Computed values

one adsorbed H atom on an Ag(110) substrate / transition-state theory on PBEsol with r2SCAN+rVV10's prefactor (remark: the same calculation in r2SCAN+rVV10 missed its lab check on barriers) / jump rate per path along the easiest diffusion direction at 25 °C: 1e+11 s⁻¹ / jump rate per path along the easiest diffusion direction at 100 °C: 2.7e+11 s⁻¹
pristine (110) surface of rutile SnO2, ordered monolayer of the alcohol C12H26O (R-OH → RO* + H*, R = dodecyl, H* on a surface anion), 1-molecule cell, 2.33 molecules/nm² / rev-vdW-DF2 (remark: not checked against measurements; sensitive to the slab's thickness) / monolayer formation energy per molecule from the uncoated substrate and the vapor (negative values favorable): -2.74 eV / reaction energy per unit area relative to the uncoated surface and gas-phase molecules (negative = favorable): -6.4 eV/nm²
AlSb (F-43m) with Te on 1.56% of the Sb sites (2.7×10²⁰ cm⁻³), periodic array of neutral dopants, at the undoped r2SCAN+rVV10 lattice, no spin-orbit coupling / TASK on r2SCAN geometries (remark: not checked against measurements) / Fermi energy measured from the bottom of the conduction band: 0.114 eV
reaction Ru(cymene)(tmm)* + O* → Ru(cyclo[C(C(CH3)2)CHCHC(CH3)CHCH])(tmm)* + OH* on Ru(0001) precovered with 5.0 O per nm², 1.59 nm² cell, cymene: p-cymene, tmm: trimethylenemethane / RPBE//rev-vdW-DF2 (remark: the clean surface's cell may differ in width; the clean surface's value is doubtful) / transition-state energy relative to that on the clean surface, both referenced to the gas phase: -0.52 eV
the gas-phase ligand exchange BH2Br + AlH3 → BH3 + AlH2Br / ωB97X-D3(BJ) / r_B–H (new bond in product 1): 1.20 Å / first-product Mayer bond order for the newly created B–H bond: 0.98 / Hirshfeld atomic charge of boron in product 1: 0.18 e / d(Al–Br) of the new bond in the second product: 2.25 Å / Mayer bond order of the second product's new aluminum–bromine bond: 1.18 / Hirshfeld charge at the Al center of the second product: 0.49 e
In_5 cluster on the bare buckled-dimer Si(100) surface in its p(2×2) cell, putative global minimum, unreacted with the surface / r2SCAN+rVV10 (remark: this method missed its lab check; the flat form isn't level) / cluster binding energy per atom vs. separated adatoms on the surface (positive = bound): 0.37 eV / adatom detachment energy (one atom, final state an isolated adatom): 0.79 eV / average binding energy per atom of the supported cluster, free-atom reference (positive = bound): 3.13 eV / binding energy relative to separate adsorbed clusters of 3 and 2 atoms (positive if bound): 0.00 eV
MgO, complex formed by Ga at the Mg position and Ti at the Mg position, charge 0, spin 1/2, about C2v symmetry, nucleus: O with 4 Mg at 1.90 to 2.15 Å and 1 Ti at 2.05 Å, 2.05 Å from the atom with the most spin, mean of 2 alike / HSE (remark: this charge is never the stable one) / oxygen-17 hyperfine interaction tensor eigenvalue closest to zero: 13.7 MHz / intermediate-magnitude principal value of the ¹⁷O hyperfine tensor: 17.1 MHz / oxygen-17 hyperfine interaction tensor eigenvalue farthest from zero: 24.4 MHz / core-polarization contribution to the ¹⁷O isotropic hyperfine coupling constant: 0.11 MHz
SiO2/Si(001), Si dangling bond (backed by three Si, a model of the Pb1 centre) with added CH3 (charge 0; 0.5 Å into the amorphous SiO2 from the interface; nearest its centre are C at 0.1 Å, H at 1.1 Å and H at 1.1 Å) in a stack / PBEsol on HSE06 geometries (remark: atoms' shifts narrowly missed their lab check; one small model of the interface) / Si 2p ΔBE due to the defect (initial state, single atom, r = 1.7 Å from the defect centre): -0.12 eV / O 1s ΔBE due to the defect (initial state, single atom, r = 3.1 Å from the defect centre): 0.02 eV / Si 2p ΔBE due to the defect (initial state, single atom, r = 3.1 Å from the defect centre): -0.17 eV / initial-state ΔBE(O 1s) due to the defect (avg. of 2 atoms, 3.2 Å from defect center): 0.03 eV / O 1s ΔBE due to the defect (initial state, single atom, r = 3.4 Å from the defect centre): 0.04 eV / defect-induced chemical shift of the silicon 2p binding energy (initial state, one atom, lower-valued of 2 environments at 3.4 Å from the defect centre): -0.06 eV
otherwise clean Si0.25Ge0.75(001)-2×1, band of the Si-H stretch of SiH bonded to two Ge and Si (one mode per cell) at the reacting site before the step Cl* + H* → HCl(g) (at neighbouring atoms of two dimers in one row (Si-Cl and Si-H)), 2.5 nm² cell / GGA-PBEsol / mean bond distance of the stretching bonds: 1.505 Å
Pt(111) (clean surface), Co atom (in C5H5Co; bonded to 5 C, and to 3 Pt of the surface) of the adsorbed product of the step Co(C5H5)(CO)* → Co(C5H5)* + CO* (earlier: CoCp(CO)2 dissociates at its bond to CO), adsorbate coverage of 0.94 per nm² / PBEsol ΔSCF on r2SCAN+rVV10 geometries (remark: its lab check passed, but had no case like this; the program warned about the relaxation's electronic state; its calibration, in a metal, may not carry over; the product may have lower forms; less sure for a transition metal in a compound) / Co 2p3/2 core-level binding energy relative to E_F (calibrated against one experimental peak): 778.40 eV
the aqueous equilibrium [Fe(C2H4NO2)(H2O)4]⁺ ⇌ [Fe(C2H4NO2)(OH)(H2O)3] + H⁺, ligand, in any protonation state: glycinate / r2SCAN-D4/SMD//B3LYP-D4 with 12 explicit outer waters (remark: the same calculation in ωB97M-V/SMD missed its lab check; the method's mean absolute error on like measurements is 2.6 log units) / negative base-10 logarithm of the acid dissociation constant at 25 °C: 3.0
Co(CH2CHCH2)(CO)3 + Al(C2H5)3 → Co(C2H5)(CO)3 + Al(CH2CHCH2)(C2H5)2 (gas-phase ligand exchange) / ωB97M-V//ωB97X-D3(BJ) (remark: not checked against measurements) / reaction enthalpy ΔH_r (298 K): 67.1 kJ/mol / ΔG_rxn (100 °C, 1 bar): 66.9 kJ/mol / ΔG_rxn (200 °C, 1 bar): 65.9 kJ/mol / ΔG_rxn (300 °C, 1 bar): 64.8 kJ/mol / ΔG_rxn (400 °C, 1 bar): 63.5 kJ/mol